DFT results

Task: estimate the DFT-PBEsol result for inverse perovskite Ba3OPb (Pm-3m).
Answer: Voigt–Reuss–Hill shear modulus 27.02 GPa, E_VRH 66.13 GPa, elastic stiffness c11 74.31 GPa, elastic stiffness c12 22.68 GPa, elastic stiffness c44 27.85 GPa and VRH Poisson's ratio 0.224

Q: What does optB88-vdW give for CuGaNiPd (F-43m) (10 GPa)?
A: The mean density of states in a window of roughly ±0.2 eV centred on EF is 0.506 states/eV per atom and the mean Fermi speed is 5.880 10⁵ m/s.

Q: What does DFT-PBEsol give for PrPt4In (F-43m) (+1.5% biaxial strain in the (001) plane, other dimensions held)?
A: The mean density of states in a window of roughly ±0.2 eV centred on EF is 1.755 states/eV per atom, the spin polarisation of the electronic states near the Fermi level is 72.63 %, the highest spin magnetic moment among all atomic sites is 1.856 μ_B, the strain energy Es is 9.353 meV atom⁻¹ and the mean in-plane normal stress in the tension-positive convention is 5.351 GPa.

Task: estimate the SCAN result for CHfSiO6 (P1).
Answer: electron band mass 1.92 m_0